Crystal & System & Theory & Remark & Result \\
\hline
pristine p(2×2)-reconstructed Si(100) with buckled dimers & Al atom (in C4H10AlO; bonded to O and C, and to Si of the surface) of reacted AlMe2(OiPr) (split into C4H10AlO (on Si) and CH3 (on Si)), θ = 0.85 nm⁻² & r2SCAN ΔSCF on r2SCAN+rVV10 geometries & not checked against measurements; other products may be lower & E$_{B}$(Al 2p3/2) − E$_{B}$(Al 2p3/2 of gaseous AlMe2(OiPr), site bonded to O and 2 C) -0.18 eV; initial-state part of the Al 2p3/2 shift (relative to Al bonded to O and 2 C in gaseous AlMe2(OiPr)) 2.50 eV; final-state (screening) part of the Al 2p3/2 shift (relative to Al bonded to O and 2 C in gaseous AlMe2(OiPr)) -2.68 eV \\
dried amorphous SiO2, with strained, exposed Si and 1.4 free OH per nm² & O atom (in C5H9O2; bonded to C, and to Si of the surface) of reacted tBuCOOH (split into C5H9O2 (on Si) and H (on O)), coverage 0.69 per nm² & HSE06 ΔSCF on r2SCAN+rVV10 geometries & not checked against measurements; one small patch, and a learned potential made the glass; the surface is metastable, as it has a lower form; other products may be lower & core-level O 1s binding-energy shift (relative to O bonded to C in gaseous tBuCOOH) 1.20 eV \\
AlB2-type zirconium boride & - & RPBE + Boltzmann transport with electron-phonon scattering & the same calculation in r2SCAN missed its lab check & phonon-limited electrical resistivity along a at 295 K 4.90 micro-ohm cm; electron-phonon resistivity at 295 K along [001] 6.10 micro-ohm cm; phonon-limited ρ (295 K, from direction-averaged σ) 5.24 micro-ohm cm; electron mean free path at 295 K, ρλ/ρ$_{ph}$ 44.5 nm \\
rock-salt ZnO doped with 8.33 at.% Sr (cation basis) & zero external stress, random alloy modelled by one Zn$_{44}$Sr$_{4}$O$_{48}$ SQS & r2SCAN+rVV10 & - & average Bader charge per Zn atom 1.31 e; average Bader charge per Sr atom 1.54 e; average Bader charge per O atom -1.33 e \\